Simulation summary

## Mo (Im-3m), randomly placed Re atoms on Mo sites, 6.0 per 100 lattice sites
DFT-PBEsol results
shortest Re–Re distance: 2.70 Å
closest Re···Mo contact: 2.69 Å
shortest Mo–Mo distance: 2.68 Å